Calculated properties

Task: estimate the DD-PBE0 on HSE06 geometries result for interstitial Zr in diamond cubic Si (Fd-3m) (charge +2, spin 1, about C3v symmetry, nucleus: Si with 4 Si at 2.35 to 2.36 Å, 5.97 Å from the atom with the most spin, mean of 3 alike).
Answer: Voronoi spin population of the atom 0.006 electrons